compound	space group	system	functional	remark	result
Ba4CaAg	P4/mmm	(110) surface, 5.8 Å film	r2SCAN	-	E_vac − EF 2.3 eV
monoclinic Ba2LaNbO6	C2/m, no. 12	Ca incorporated on the Ba sublattice, sublattice concentration 1/6	r2SCAN+D3(BJ)-ATM	-	substitutional energy 0.5 eV
NbRh	Pmma	(110) surface, 5.1 Å film	PBEsol	-	E_vac − EF 4.2 eV
monoclinic ordered GeSb2S0.5Te3.5	Pm, no. 6	two-dimensional structure, thickness of 2 layers	HSE12s+SOC	doubtful	E_vac − EF 5.7 eV
trigonal CN2O2Yb2	P-3m1, no. 164	-	r2SCAN+SOC	-	N(E) within ~0.4 eV of EF 2.498 states/eV per atom
BaIn5Rh2	-	slab model of the (010) surface, about 8 Å thick, orientation given in the ordered crystal's axes, with gallium in place of the outermost indium	HSE06	-	N(E) within ~0.2 eV of EF 0.425 states/eV per atom
monoclinic InSeTl(100) surface	C2/m, no. 12	10.8-Å-thick slab	HSE06	-	theoretical electronic band gap 0.6 eV
AlB2-type B2Zr	P6/mmm, no. 191	Co incorporated on the Zr sublattice, sublattice concentration 1/8	HSE06	doubtful: it includes the strain energy of another functional's geometry	substitutional energy 4.3 eV
LaYbH2O4	Pm	-	r2SCAN	-	density 6.690 g/cm³; mean NN distance 1.624 Å; unit cell dimension a 4.328 Å; lattice constant b 3.713 Å; c-axis length 6.153 Å; angle β between the conventional lattice vectors a and c 108.4 deg
orthorhombic CuPt5	Cmmm, no. 65	-	BEEF-vdW	-	average volume per atom 15 A^3/atom
monoclinic ordered Ga0.25Al0.75As0.5Sb0.25P0.25	Pm, no. 6	-	r2SCAN	-	formation energy from the elements -0.5 eV per atom
tetragonal ordered TiPdAuIn0.5Al0.5	P-4m2, no. 115	neutral Au-on-In antisite, simulation box of 32 atoms	BEEF-vdW	-	N(E) within ~0.4 eV of EF 0.660 states/eV per atom
monoclinic ordered In0.75Ga0.25As0.875Sb0.125	Cm, no. 8	Mg incorporated on the In sublattice (site 2 of 6), sublattice concentration 1/18	r2SCAN	-	substitutional energy 0.0 eV
CuAg2Sn3Sb3	R3	-	rVV10	doubtful: it relaxed to a cell whose proportions differ from the given one's by over 8%	N(E) within ~0.4 eV of EF 0.485 states/eV per atom; maximum phonon frequency at Γ (simulation cell) 180.8 cm⁻¹; enthalpy of mixing ΔH_mix from the P3m1 end members CuSnSb and AgSnSb 13.3 meV per atom
BaAg2Al2	P4/nmm	-	HSE06	-	theoretical electronic band gap 0.0 eV
hexagonal PdZn5	P-62m, no. 189	-	MS-PBEl	-	N(E) within ~0.2 eV of EF 0.252 states/eV per atom
tetragonal GaPdY2(110) surface	P4/mmm, no. 123	12.4-Å-thick slab	PBEsol	-	specific surface energy 1.2 J/m²
In3Al2P5	C2	(100) surface, 13.5 Å film	PBEsol	-	electron affinity χ 4.1 eV
Sc4TiIn5	P4/mmm	(101) surface, 9.3 Å film	r2SCAN+rVV10	doubtful	magnetic moment per atom 0.0 μB per atom
hexagonal PdSbSr(11-20) surface	P6_3/mmc, no. 194	4.5-Å-thick slab	r2SCAN	-	specific surface energy 0.9 J/m²
tetragonal Nb2Si2Ta(100) surface	P4/mbm, no. 127	10.0-Å-thick slab	optB88-vdW	doubtful: it includes the strain energy of another functional's geometry	specific surface energy 2.5 J/m²
trigonal CoIr2Sc3(10-10) surface	P-3m1, no. 164	7.7-Å-thick slab	PBEsol	-	theoretical electronic band gap 0.0 eV
TiNb3C2N2	I4/mmm	(100) surface, 6.6 Å film	PBEsol	-	E_vac − EF 3.3 eV
monoclinic In2S5	C2/m, no. 12	-	r2SCAN+D3(BJ)	-	average electron effective mass 0.33 mₑ